Simulation summary

an interstitial O2 molecule in amorphous In-Ga-Zn oxide (In:Ga:Zn = 3:1:2); DD-PBE0 (remark: a learned potential made the glass; not checked against measurements, and a related check on crystals missed); standard deviation among sites neighboring voids of the 0/-1 charge-state transition level 0.44 eV